Computed values

Task: estimate the transition-state theory on optB88-vdW//r2SCAN+rVV10 result for the reaction [C2H5O]* + HfCl4 → Cl* + [C2H5O]HfCl3* at a full inhibitor layer of ethanol (bound by EtOH + OH* → C2H5O* + H2O; 4.5 per nm²) on hydroxylated m-ZrO2(-111), bridging OH coverage 4.5 nm⁻² (cell footprint 1.33 nm², gas pressure set to 10 Pa) (remark: not checked against measurements; from a constrained structure, not a true saddle; in the adsorbed product the ligand only bridges to the surface; other bonds change too; the separated products may be too high; with estimated vibrations).
Answer: common logarithm of the net per-site reaction rate in s⁻¹ at 150 °C, competition from other reactions ignored 3.9, common logarithm of the net per-site reaction rate in s⁻¹ at 250 °C, competition from other reactions ignored 3.2 and common logarithm of the net per-site reaction rate in s⁻¹ at 350 °C, competition from other reactions ignored 2.7

Task: estimate the r2SCAN result for an In atom (bonded to 6 O; to 5 O without the defect; 3.88 Å from the defect) at an O vacancy (charge 0; the missing O was bonded to 1 In, 1 Ga and 2 Zn; nearest metals Ga at 1.7 Å, In at 1.9 Å, Zn at 2.0 Å, Zn at 2.6 Å and Ga at 2.8 Å) in amorphous phase of In-Ga-Zn-O with 2:1:3 cation stoichiometry (remark: such values missed their lab check, which had only other elements; a learned potential made the glass; it may ionize in a larger cell).
Answer: ¹¹⁵In nuclear quadrupole coupling constant (C_Q) 128 MHz and ηQ 0.52

Q: What does PBEsol on rescaled r2SCAN geometries (VASP) give for Te substituting for Si at the (0001) single Shockley-type stacking fault, (3,1) in Zhdanov notation, in hexagonal SiC in #186 (4H, Zhdanov notation read toward the Si face, charge state 0, relative to the same defect on the bulk cubic site) (remark: not checked against measurements; a lower structure may be missing)?
A: The site energy at 0.9 Å from the fault center toward the anion face (cubic stacking) is -0.189 eV and the segregation energy in a hexagonally stacked layer 1.6 Å from the fault centre towards the cation face is -0.105 eV.

Q: What does r2SCAN-D4//ωB97X-D3(BJ) give for the silylation channel of the gas-phase TaF5 + SiH2Cl2 reaction leading to Ta(SiHCl2)F4 + HF (remark: not checked against measurements)?
A: The ΔHr(T = 298 K) is 184.6 kJ/mol.

Task: estimate the harmonic transition-state theory on rev-vdW-DF2 result for the reaction H2* + F* → HF* + H* on Si-terminated C49-TiSi2(021) (axes a < c < b) (remark: this method missed its lab check on barriers).
Answer: log10 of the forward rate constant in site⁻¹ s⁻¹ at 200 °C and unit coverages -3.2, log10 of the forward rate constant in site⁻¹ s⁻¹ at 300 °C and unit coverages -1.0, log10 of the forward rate constant in site⁻¹ s⁻¹ at 400 °C and unit coverages 0.5 and log10 of the backward rate constant in site⁻¹ s⁻¹ at 300 °C and unit coverages 8.0

Task: estimate the PBEsol result for a single Cu adatom on Ta(110) with Co in a quarter of its top layer (remark: not checked against measurements; the added element's arrangement is assumed).
Answer: adatom migration barrier for hopping in the most favourable direction 0.662 eV and Ea for exchange with a surface atom 0.764 eV

Q: What does HSE06 (partly with r2SCAN force constants) + T-matrix and Boltzmann transport give for C on Ga's site in zinc-blende GaP in F-43m (charge +1, no free-carrier scattering, 1e20 defects/cm³) (remark: the same calculation in r2SCAN missed its lab check on dopants that give free carriers)?
A: The mean phonon-defect scattering rate τ⁻¹ at 0.5 THz from the mass perturbation VM alone is 0.0059 ns⁻¹, the mean phonon-defect scattering rate τ⁻¹ at 1 THz from the mass perturbation VM alone is 0.097 ns⁻¹, the mean phonon-defect scattering rate τ⁻¹ at 1.5 THz from the mass perturbation VM alone is 0.52 ns⁻¹, the mean phonon-defect scattering rate τ⁻¹ at 2 THz from the mass perturbation VM alone is 1.8 ns⁻¹ and the mean phonon-defect scattering rate τ⁻¹ at 3 THz from the mass perturbation VM alone is 14 ns⁻¹.

Q: What does PBEsol on HSE06 geometries give for the model's 8 O atoms bonded to two Hf and one Zn in the amorphous HfO2 in a stack of a-HfO2/a-In3GaZn2O8 stack (remark: atoms' shifts narrowly missed their lab check; one small model of the interface; includes this model's interface dipole)?
A: The ⟨ΔEB⟩ of O 1s (initial state, zero at the mean line inside the amorphous In3GaZn2O8) is -0.41 eV, the minimum O 1s binding-energy shift in the initial-state approximation, referenced to the mean line inside the amorphous In3GaZn2O8 layer is -0.94 eV and the O 1s ΔBE_max (initial state, vs. a-In3GaZn2O8 interior mean) is -0.19 eV.

Q: What does r2SCAN give for wurtzite Al0.67Sc0.33N co-doped with Si on 2.08% of cation sites and C on 2.08% of anion sites (zero stress, one Al31Sc16SiCN47 special quasirandom structure (SQS)) (remark: the same calculation in r2SCAN+rVV10 missed its lab check)?
A: The ε∞ (E ⊥ c) is 5.02 and the high-frequency dielectric constant parallel to the c axis is 5.27.

Q: What does r2SCAN give for a Zn atom (bonded to 5 O at 1.96 to 2.27 Å) in low-density non-crystalline InGaZnO4 (mass density 5.24 g/cm³) (quenched structure 1, no defects) (remark: such values missed their lab check; a learned potential made the glass)?
A: The ⁶⁷Zn quadrupolar coupling constant C_Q is -10.8 MHz and the ηQ is 0.86.

Q: What does transition-state theory on r2SCAN+rVV10 give for the reaction Si2H6(g) + H* → SiH3* + SiH4(g) (exchange with a surface group; the molecule's Si atom gives one of its own H atoms to the leaving group, and takes the surface's) at a surface Si atom on H-passivated Si(001)-(2×1) with −3.0% biaxial in-plane strain (slab model with a 2.22 nm² lateral cell) (remark: not checked against measurements)?
A: The log₁₀ of the rate of crossing the barrier from the gas, per free site, in s⁻¹, at p = 1 Torr and T = 400 °C is -9.4, the log₁₀ of the rate of crossing the barrier from the gas, per free site, in s⁻¹, at p = 1 Torr and T = 600 °C is -6.6, the log₁₀ of the rate of crossing the barrier from the gas, per free site, in s⁻¹, at p = 1 Torr and T = 800 °C is -4.8, the log₁₀ of the rate of crossing the barrier from the gas, per free site, in s⁻¹, at p = 1 Torr and T = 1000 °C is -3.5, the log10[k(400 °C)/s⁻¹], starting from the adsorbed state is -0.6 and the log10[k(600 °C)/s⁻¹], starting from the adsorbed state is 2.4.

Q: What does harmonic transition-state theory on optB88-vdW//rev-vdW-DF2 give for the reaction Si2H6* + Cl* → SiH3SiH2* + HCl* on Ru/Si-terminated CsCl-type RuSi(110) (remark: the same calculation in rev-vdW-DF2 missed its lab check on barriers; an adsorbate has partly split)?
A: The log10 of the forward rate constant in site⁻¹ s⁻¹ at 200 °C and unit coverages is 5.3, the log10 of the forward rate constant in site⁻¹ s⁻¹ at 300 °C and unit coverages is 6.7 and the log10 of the forward rate constant in site⁻¹ s⁻¹ at 400 °C and unit coverages is 7.7.